DFT results

- PtBi2 [P-3m1, No. 164], started as C2/m: PET-MAD-S 1.6 (machine-learned potential) energy relative to the Pa-3 structure 58.92 meV/atom
- cubic AlAs: DFT-LDA (remark: doubtful: it includes the strain energy of another functional's geometry) energy relative to the Pa-3 structure -125.1 meV/atom
- MgF2 [Imma, No. 74], started as Imma: PET-MAD-S 1.6+D3(BJ) (machine-learned potential) energy relative to the Pa-3 structure 140.1 meV/atom
- CuS2 [Pnnm, No. 58]: r2SCAN+D3(BJ) (remark: doubtful: it includes the strain energy of another functional's geometry) energy relative to the Pa-3 structure -0.92 meV/atom
- RuO2 [I41/amd, No. 141]: WC (remark: doubtful: it includes the strain energy of another functional's geometry) energy relative to the Pa-3 structure 166.1 meV/atom
- CuBr [P63mc, No. 186]: MS2 energy relative to the Pa-3 structure -20.30 meV/atom
- alpha-PbO2-type SnO2 [Pbcn]: r2SCAN meta-GGA (remark: doubtful: it includes the strain energy of another functional's geometry) energy relative to the Pa-3 structure -80.61 meV/atom
- cubic HfO2 [Fm-3m]: PW91 (remark: doubtful: it includes the strain energy of another functional's geometry) energy relative to the Pa-3 structure -68.96 meV/atom